Relaxed structures from a DFT study of interstitial H near the interface of amorphous HfO2 on amorphous In2O3

They can include metastable forms and reference structures, such as a clean host or a free molecule. Learned potentials proposed many of the starting structures, and made any amorphous part.

A periodic cell (HHf80In104O316, charge -1), relaxed in HSE06:
501
Lattice="11 11 0 -11 11 0 0 0 26.2338" pbc="T T T"
O -0.127 9.49 0.02
O -0.123 20.496 0.04
Hf -3.284 8.117 0.236
Hf -5.438 5.51 0.346
O -1.482 7.159 0.293
Hf 7.713 8.119 0.254
O -5.209 9.456 0.287
O 5.779 9.46 0.314
O -1.485 18.178 0.32
O -0.006 4.536 0.405
O -0.011 15.528 0.394
Hf -5.428 16.502 0.355
O 3.871 6.446 0.527
O 3.864 17.457 0.529
In 1.792 5.668 0.559
In -1.173 11.222 0.637
In 9.83 11.229 0.649
O -9.952 11.849 0.583
O 1.038 11.845 0.574
In 1.784 16.668 0.576
O -3.267 11.84 0.736
O 7.732 11.846 0.758
O 2.71 3.666 0.999
O 2.708 14.666 0.996
O -8.257 9.697 1.112
O 2.734 9.701 1.103
In 0.756 2.901 1.44
In -6.754 8.307 1.386
In 4.218 8.3 1.375
In -5.275 11.345 1.395
In 5.721 11.347 1.416
In 0.752 13.89 1.42
O -4.495 7.136 1.634
O 6.505 7.117 1.631
O -7.22 12.28 1.608
O 3.773 12.281 1.618
O -2.353 9.322 1.692
O 8.634 9.334 1.714
O -1.099 1.955 1.928
In -0.276 8.3 1.901
O -1.107 12.951 1.918
In -0.284 19.319 1.921
In -3.063 13.851 2.037
O 1.501 7.203 2.062
In 7.943 13.854 2.051
O -5.427 15.607 2.128
O 5.571 15.618 2.12
O 1.483 18.204 2.072
In -8.897 11.155 2.459
In 2.099 11.153 2.454
O -4.885 13.016 2.628
O 6.111 13.03 2.635
In -6.807 14.077 2.7
In 4.201 14.079 2.697
O 1.001 4.727 2.909
O 0.99 15.719 2.89
O -2.702 4.721 2.978
O -2.705 15.72 2.961
O 0.225 10.125 3.062
O 0.215 21.147 3.086
O -5.359 10.204 3.234
O 1.353 1.945 3.307
O 5.645 10.231 3.278
O 1.339 12.94 3.294
In -4.414 5.9 3.435
O -6.812 7.592 3.365
O 4.188 7.595 3.358
In -3.529 9.204 3.351
In 7.478 9.234 3.386
In -4.414 16.91 3.433
In -0.836 5.308 3.643
In -0.843 16.321 3.61
O -0.939 7.413 3.748
In 2.35 6.443 3.782
In 2.354 17.46 3.782
O -0.942 18.423 3.757
In -0.727 12.465 3.949
In -0.724 1.447 3.955
O -2.754 13.043 4.11
O 8.241 13.026 4.117
O 3.479 4.526 4.171
O 3.485 15.523 4.155
O -3.799 7.56 4.464
O 7.201 7.571 4.463
O -8.336 10.572 4.509
O 2.661 10.567 4.515
In -4.666 11.965 4.56
In 6.332 11.981 4.58
O -6.654 13.037 4.637
In 1.586 14.604 4.643
In 1.573 3.604 4.672
O 4.347 13.028 4.651
O -0.567 3.414 4.789
O -0.557 14.43 4.816
In -6.787 9.074 4.854
In 4.201 9.067 4.853
O -3.094 10.463 4.92
In 0.785 9.57 5.026
O 7.874 10.461 4.995
In 0.786 20.601 5.064
O 2.224 8.029 5.283
O 2.227 19.052 5.289
O -4.583 5.001 5.404
O -4.586 16.017 5.398
O 1.282 16.587 5.545
In -2.694 3.558 5.578
O 1.258 5.574 5.574
In -2.03 7.488 5.632
In -2.713 14.577 5.554
O -1.786 16.473 5.649
In -2.031 18.501 5.643
O -0.317 0.451 5.702
O -1.767 5.464 5.695
O -0.304 11.447 5.679
In -6.208 14.741 5.803
In 4.785 14.739 5.807
O -5.905 10.718 6.122
In -7.795 11.885 6.118
In 3.189 11.884 6.135
O 5.062 10.713 6.186
O -4.326 13.398 6.208
O 6.677 13.381 6.237
O 1.809 2.529 6.434
O -0.64 8.87 6.446
O 1.802 13.526 6.401
O -0.658 19.888 6.471
O -6.354 7.944 6.619
O 4.619 7.943 6.622
In -2.005 10.514 6.648
In 8.967 10.532 6.714
In -0.238 4.91 7.047
In 2.598 6.712 6.985
In -0.237 15.905 6.952
In 2.611 17.732 6.969
In -4.983 6.337 7.141
In 6.004 6.355 7.133
O 4.181 5.223 7.212
O 7.594 7.828 7.173
O -3.393 7.853 7.175
O 4.16 16.235 7.192
O -1.378 3.074 7.421
O -6.787 13.356 7.437
O 4.192 13.376 7.447
In 0.331 1.545 7.547
In 0.322 12.557 7.514
O -1.365 14.106 7.456
O -9.118 10.878 7.574
O 1.877 10.899 7.609
In -5.007 12.344 7.83
In -5.242 9.307 7.88
In 5.653 9.357 7.895
In 5.968 12.359 7.871
O -3.592 10.753 8.02
O 1.587 5.004 8.135
O 7.361 10.735 8.123
O 1.542 15.979 8.109
O -0.958 17.391 8.271
O -0.906 6.398 8.352
O -0.874 11.069 8.377
O 10.107 11.082 8.408
In 2.955 3.574 8.541
O 1.624 18.668 8.514
O -3.702 5.12 8.556
O 1.674 7.665 8.558
In 0.381 9.249 8.587
In 2.955 14.605 8.561
O -3.757 16.113 8.599
In 0.35 20.282 8.589
O -6.288 10.914 8.919
O 4.653 10.99 9.006
In -2.717 7.127 9.072
O -5.062 7.59 9.08
O 5.923 7.667 9.08
In -2.746 18.122 9.058
O 1.475 13.157 9.335
O 1.55 2.104 9.364
In -2.275 3.414 9.354
In -2.294 14.499 9.363
In -8.311 11.284 9.557
In 2.627 11.347 9.614
O -4.379 13.318 9.573
O 6.573 13.378 9.585
In 0.657 17.047 9.642
In 0.716 6.016 9.741
O -1.427 8.829 9.678
O -1.476 19.877 9.72
O -0.472 4.218 9.895
In -2.362 10.755 9.972
In 8.521 10.75 10.099
O 4.081 15.235 10.122
O -0.569 15.368 10.078
In 6.072 15.488 10.139
O 4.02 4.099 10.196
In -4.992 15.387 10.156
O -9.594 9.907 10.379
O 1.365 9.945 10.423
O 9.227 12.698 10.616
O -1.689 12.773 10.614
O -4.287 9.908 10.668
In -5.343 11.689 10.777
O 6.49 10.027 10.896
In 5.505 11.914 10.859
In 0.481 2.907 11.138
In 5.616 7.93 11.121
In -5.294 7.951 11.143
In 0.33 13.804 11.074
O -3.067 18.23 11.119
O -3.066 7.238 11.159
O 3.529 7.381 11.249
O -3.138 4.214 11.251
O -7.296 11.948 11.279
O 3.534 12.216 11.326
O -3.203 15.207 11.305
O 3.58 18.406 11.27
O 0.428 7.147 11.439
O 0.439 18.107 11.383
O 1.655 4.804 11.508
O 1.719 15.635 11.517
O 5.706 5.823 11.663
O -5.235 5.863 11.716
In -1.334 8.233 11.809
In -1.352 19.246 11.791
In 1.968 19.556 11.841
In 1.967 8.565 11.86
In 3.682 16.389 11.926
In 3.645 5.379 11.979
O -2.004 10.239 12.055
O 8.772 10.146 12.269
In -2.758 13.542 12.432
In 8.305 13.532 12.397
O -4.266 12.09 12.453
O 6.65 12.249 12.509
In -3.297 5.78 12.733
O 0.909 12.529 12.709
In -3.409 16.877 12.706
O 1.212 1.792 12.766
O -0.754 3.667 12.807
In 0.212 16.419 12.784
In -7.74 13.064 12.95
O -0.773 14.619 12.871
In 0.226 5.507 13.009
O 5.955 8.308 13.143
O -5.208 8.719 13.135
In 2.982 13.302 13.067
O -6.568 14.688 13.13
O 4.474 14.696 13.091
In 6.775 10.263 13.208
O 0.135 19.975 13.235
O 0.171 9.05 13.281
In -3.795 10.227 13.288
In -0.54 10.982 13.3
O -1.496 17.713 13.347
O -1.509 6.761 13.395
O 3.102 9.117 13.498
O -7.955 9.016 13.554
In 10.031 10.668 13.847
O -1.768 12.534 14.009
O 9.332 12.609 13.987
O -3.861 14.392 14.145
O 7.276 14.563 14.097
O 4.009 17.06 14.141
O 4.039 6.085 14.172
O 1.651 14.8 14.205
O 1.48 4.137 14.289
H 5.198 10.31 14.347
Hf 0.209 2.626 14.54
O -4.275 6.046 14.546
O 0.88 17.306 14.549
O -7.313 11.923 14.601
Hf 0.104 13.618 14.6
O -4.124 16.913 14.635
O 0.815 6.574 14.729
Hf -6.489 8.069 14.676
Hf 4.524 8.184 14.714
O -2.286 9.297 14.696
O 3.526 12.103 14.65
In -8.807 10.387 14.8
In 2.228 10.466 14.784
Hf -5.6 15.343 14.821
Hf 5.441 15.323 14.761
O 8.99 9.214 15.041
Hf -0.499 18.744 14.991
Hf -0.549 8.064 15.132
O -10.492 11.5 15.078
O 0.46 11.543 15.125
O -4.117 11.353 15.169
O 7.123 11.418 15.224
Hf 2.434 5.549 15.511
Hf 2.48 16.448 15.487
O -1.24 3.678 15.625
Hf -3.082 13.206 15.616
Hf 8.003 13.29 15.574
O -1.337 14.612 15.644
O 1.172 8.922 15.732
O 1.051 19.774 15.743
O -4.865 8.415 15.813
O 3.602 3.89 15.922
O 6.123 8.329 15.892
O 3.64 14.849 15.914
O -7.192 9.72 16.068
O 3.741 9.769 16.149
Hf 4.974 11.548 16.059
Hf -6.073 11.611 16.207
O 5.944 13.631 16.179
O -1.765 6.561 16.256
O 3.331 7.238 16.286
O -5.105 13.606 16.282
O -1.663 17.493 16.278
O 3.305 18.18 16.266
Hf -3.846 6.853 16.42
O 1.002 2.407 16.524
Hf -2.917 10.083 16.509
Hf -3.792 17.856 16.463
O -1.875 11.839 16.603
O 9.257 12.004 16.57
O 0.884 13.439 16.605
O -5.288 5.372 16.668
Hf 8.219 10.24 16.688
O -5.268 16.382 16.715
O -0.965 9.389 16.927
Hf -1.567 4.761 17.247
Hf -1.597 15.696 17.298
O 1.765 16.04 17.337
Hf 2.303 19.558 17.336
O -2.943 3.289 17.438
O 1.754 5.077 17.367
Hf 2.294 8.58 17.354
O 6.179 10.602 17.405
Hf 0.078 11.753 17.39
O -0.802 20.857 17.396
Hf 0.136 0.751 17.467
O -4.763 10.687 17.488
O -2.972 14.224 17.483
Hf 2.579 3.141 17.618
O 3.683 12.143 17.569
Hf 2.614 14.072 17.609
O -7.274 12.2 17.657
O -3.187 8.379 17.752
O 8.021 8.421 17.783
O -9.298 10.468 17.804
O 1.461 10.402 17.97
Hf -4.759 15.006 18.003
Hf 6.248 15.003 17.959
O 0.665 7.495 18.117
O 0.7 18.47 18.117
O -3.36 5.641 18.225
O -3.314 16.62 18.249
O 4.427 14.418 18.545
O -6.598 14.484 18.561
O -0.377 4.451 18.772
Hf -1.045 8.617 18.831
O -2.516 10.376 18.832
O 8.243 10.652 18.844
O -0.365 15.433 18.779
O 1.529 12.682 18.938
Hf -0.937 19.546 18.906
O 1.523 1.677 18.957
O -0.892 12.54 19.045
O -0.88 1.544 19.1
Hf -4.415 9.659 19.133
Hf 6.51 9.701 19.13
O -7.82 9.014 19.187
O 3.237 9.062 19.168
Hf 1.21 5.836 19.34
Hf 2.943 11.175 19.339
Hf 1.245 16.8 19.331
O -5.163 7.836 19.397
O 5.876 7.816 19.36
Hf -8.039 11.15 19.361
O 2.132 3.9 19.632
O 3.14 6.284 19.58
O 2.157 14.883 19.607
O 3.169 17.249 19.591
O -1.959 7.205 19.908
O -6.022 10.698 19.934
O 4.973 10.77 19.919
O -1.957 18.17 19.968
Hf 0.253 2.936 20.138
Hf 0.27 13.914 20.12
O -4.85 15.462 20.095
O 6.148 15.46 20.062
Hf -3.851 6.385 20.2
Hf -3.846 17.396 20.239
O -0.512 9.9 20.282
O -0.57 20.897 20.319
Hf -2.039 11.581 20.442
Hf -6.977 7.669 20.517
Hf 4.028 7.682 20.496
Hf 8.93 11.617 20.461
Hf -6.91 14.66 20.523
Hf 4.111 14.669 20.511
O 0.48 7.439 20.625
O -3.779 12.786 20.63
O 0.469 18.467 20.589
O 7.207 12.81 20.676
O -7.315 12.694 20.793
O 3.677 12.709 20.803
O -3.801 10.23 21.072
O 7.144 10.211 21.114
O 0.285 4.914 21.176
O -9.072 10.734 21.209
O 1.945 10.74 21.207
O 0.315 15.912 21.154
O -2.573 5.137 21.301
O -1.375 13.446 21.343
O -2.56 16.112 21.326
O -1.4 2.484 21.374
O -5.519 6.635 21.505
O 5.475 6.673 21.508
Hf -5.357 11.761 21.549
Hf 5.637 11.777 21.566
Hf 0.852 9.097 21.736
Hf -1.096 6.533 21.837
Hf -1.091 17.516 21.849
Hf 0.845 20.095 21.764
Hf -3.567 14.486 21.852
Hf 7.448 14.501 21.872
O 1.11 2.467 21.995
O 3.203 4.703 21.986
O -3.197 7.578 22.024
O 2.78 8.068 22.031
O 1.118 13.465 21.985
O 3.208 15.7 21.977
O 2.77 19.069 22.046
O -3.199 18.56 22.055
O -5.623 13.843 22.16
O 5.374 13.868 22.165
O -1.673 11.102 22.395
O 9.304 11.114 22.424
O -0.987 8.507 22.655
O -6.736 10.929 22.745
O -0.991 19.498 22.67
O 4.267 10.925 22.754
Hf -8.511 12.065 22.809
Hf 2.497 12.066 22.802
Hf -2.951 9.539 22.894
Hf 8.039 9.542 22.905
Hf 1.322 4.444 23.001
Hf 1.339 15.439 22.991
O 0.706 17.463 23.139
O -4.54 4.789 23.224
O 0.684 6.464 23.167
O -4.556 15.789 23.203
Hf -0.761 1.767 23.298
Hf -0.75 12.763 23.28
Hf -4.552 6.811 23.373
Hf 6.433 6.815 23.392
O -4.214 11.309 23.53
O -2.775 13.761 23.519
O 8.219 13.768 23.543
O -4.854 8.838 23.637
O 6.779 11.314 23.565
Hf -6.571 15.387 23.63
Hf 4.436 15.39 23.624
O 6.147 8.838 23.672
O 1.145 9.021 23.831
O -10.165 11.577 23.815
O 0.841 11.58 23.812
O -7.987 13.806 23.826
O 3.016 13.809 23.822
O -1.724 6.243 23.926
O -1.699 17.239 23.946
O 1.139 20.019 23.851
O -0.224 3.635 24
O 4.526 6.434 23.963
Hf 2.598 7.304 24.002
O -0.22 14.63 23.98
O 4.535 17.438 23.958
Hf 2.597 18.295 24.014
O 2.49 5.212 24.499
O 2.497 16.209 24.493
Hf -5.983 10.295 24.551
Hf 5.02 10.305 24.567
Hf -0.535 7.854 24.697
Hf -0.545 18.86 24.717
O -2.431 8.984 24.81
O 8.569 8.987 24.828
O -7.506 8.92 24.925
O 3.494 8.92 24.924
O -7.852 11.442 24.88
O 3.15 11.445 24.884
O -1.617 12.106 25.026
O 9.383 12.116 25.048
Hf -3.548 12.734 25.102
Hf 7.45 12.742 25.124
In -1.577 4.687 25.317
In -1.574 15.663 25.3
O -4.13 6.563 25.41
O -4.123 17.557 25.414
Hf -9.235 10.126 25.55
Hf 1.76 10.126 25.535
O -6.017 14.892 25.526
O 4.982 14.897 25.524
O 1.252 7.318 25.598
O -5.505 12.117 25.597
O 5.492 12.125 25.622
O 1.243 18.301 25.601
In -7.438 13.246 25.888
In 3.564 13.249 25.888
O -3.126 3.562 26.202
O -3.129 14.55 26.184
